{"formula": "Ta(N(CH3)2) adsorbed on Al-terminated Al3Ta(110) precovered with 17.2 Al per nm²", "case": "1.4 nm² cell", "xc": "rev-vdW-DF2", "remark": "the surface itself rearranges; an adsorbed state may be short-lived", "shortest bond from adsorbate Ta to surface Al [Å]": 2.71, "Ta-N bond length within the adsorbate [Å]": 1.98, "longest C-N bond length within the adsorbate [Å]": 1.46}